Q: What does PBEsol give for Cd2SnPb2Se5 (R3m)?
A: The cell volume per atom is 25 A^3/atom.

Q: What does PET-OMat-S (machine-learned potential) give for ceria (CeO2) (Fm-3m) (+4.5% shear, axes [110] and [001])?
A: The energy relative to the unstrained structure is 4.272 meV atom⁻¹ and the shearing stress is 2.207 GPa.